Formula & Space group & System & Method & Remark & Result \\
\hline
TaCu2Al & P4mm, no. 99 & - & DFT-PBEsol & - & electronic DOS in a window of about ±0.2 eV centered on the Fermi energy 0.362 states/eV per atom; mean magnitude of the group velocity on the Fermi surface 5.948 10⁵ m/s; Hill-averaged shear modulus G_H 71.61 GPa; modulus of elasticity (Hill average) 187.8 GPa; elastic modulus C11 263.9 GPa; elastic modulus C12 106.7 GPa \\
hexagonal palladium monotelluride & - & (11-20) surface plane, 10.4 Å thick film & DFT (LDA) & - & electronic DOS in a window of about ±0.2 eV centered on the Fermi energy 0.593 states/eV per atom \\
Mg8Ag6Sn & - & (10-11) film, roughly 13 angstroms thick, using the ordered phase's crystallographic axes & HSE12s & - & electronic DOS in a window of about ±0.2 eV centered on the Fermi energy 0.363 states/eV per atom \\
SrIrCuZn & R3m, no. 160 & (11-20) surface plane, 10.7 Å thick film & DFT (LDA) & - & electronic DOS in a window of about ±0.2 eV centered on the Fermi energy 0.439 states/eV per atom \\
FeRh2Ge & I4/mmm, no. 139 & (100) surface plane, 7.9 Å thick film & WC & - & electronic DOS in a window of about ±0.2 eV centered on the Fermi energy 0.870 states/eV per atom; spin polarisation of the electronic states near the Fermi level -33.01 %; largest atomic spin magnetic moment 3.260 μB \\
CaY3 & P63/mmc, no. 194 & - & DFT (LDA) & - & electronic DOS in a window of about ±0.2 eV centered on the Fermi energy 2.148 states/eV per atom \\
Ti2Ru4PtAl3 & R3m, no. 160 & (11-20) surface plane, 8.5 Å thick film & DFT-PBEsol & - & electronic DOS in a window of about ±0.2 eV centered on the Fermi energy 0.622 states/eV per atom \\
Ti2NbAl5 & I4/mmm, no. 139 & (100) surface plane, 5.9 Å thick film & HISS & - & electronic DOS in a window of about ±0.2 eV centered on the Fermi energy 0.384 states/eV per atom \\
LaPtRhGe2 & - & (100) film, about 8 Å thick (on the ordered crystal's own axes), with Ru for the outermost Pt & DFT-PBEsol & - & electronic DOS in a window of about ±0.2 eV centered on the Fermi energy 0.522 states/eV per atom \\
Sc6RuGa2 & P-62m & (10-10) surface, 13.2 Å film & HSE12 & - & electronic DOS in a window of about ±0.2 eV centered on the Fermi energy 0.614 states/eV per atom \\
RuPtO4 & P21/c & (010) surface, 6.7 Å film & DFT (r2SCAN) & - & electronic DOS in a window of about ±0.2 eV centered on the Fermi energy 0.766 states/eV per atom \\
La5PSb4 & I4/mmm & (001) surface, 15.9 Å film & r2SCAN+D4 & - & electronic DOS in a window of about ±0.2 eV centered on the Fermi energy 0.088 states/eV per atom \\
Mg8Bi & I4/mmm, no. 139 & (100) surface plane, 19.4 Å thick film & DFT-PBEsol & doubtful & electronic DOS in a window of about ±0.2 eV centered on the Fermi energy 0.397 states/eV per atom \\
LaAu4AgGa2 & R-3m, no. 166 & (11-20) surface plane, 8.9 Å thick film & DFT-PBEsol & doubtful & electronic DOS in a window of about ±0.2 eV centered on the Fermi energy 0.442 states/eV per atom \\
Cu2Al & P-3m1, no. 164 & (10-10) surface plane, 10.7 Å thick film & r2SCAN+D3(BJ)-ATM & - & electronic DOS in a window of about ±0.2 eV centered on the Fermi energy 0.314 states/eV per atom \\
Co5CuAl6 & Cmmm & (010) surface, 6.1 Å film & DFT (r2SCAN) & doubtful & electronic DOS in a window of about ±0.2 eV centered on the Fermi energy 0.519 states/eV per atom \\